First-principles data

| crystal | space group | system | method | result |
|---|---|---|---|---|
| S | P-1 | 1.5 GPa | r2SCAN+D3(BJ) | longest S–X distance (X = first-shell neighbor) 2.050 Å; volume change -9.352 % |
| Sr10N4SeS3 | P1 | -3% biaxial strain in the (010) plane | HSE | longest S–X distance (X = first-shell neighbor) 3.122 Å; ε⊥ (normal to the (010) plane) 1.644 % |
| ordered InGaS0.5Te2.5 | Cm | +3% (100) biaxial strain | HSE | longest S–X distance (X = first-shell neighbor) 2.603 Å; ε⊥ (normal to the (100) plane) -0.847 % |
| InGaS3 | Cmc21 | -1.2% (010) biaxial strain | r2SCAN+D3(BJ) | longest S–X distance (X = first-shell neighbor) 2.656 Å; ε⊥ (normal to the (010) plane) 1.000 % |
| C5H4N2O3S2 | P-1 | 1 GPa | r2SCAN+D3(BJ) | longest S–X distance (X = first-shell neighbor) 1.755 Å; volume change -4.724 % |
| C4N5S3 | P-1 | +2% (100) biaxial strain | r2SCAN+D3(BJ) | longest S–X distance (X = first-shell neighbor) 1.726 Å; ε⊥ (normal to the (100) plane) -1.666 % |
| C2H8N6NiS2 | P21/c | 4 GPa | r2SCAN+rVV10 | longest S–X distance (X = first-shell neighbor) 1.757 Å; volume change -11.98 % |
| HoSCl | Pmmn | 2 GPa | rev-vdW-DF2 | longest S–X distance (X = first-shell neighbor) 2.717 Å; volume change -6.130 % |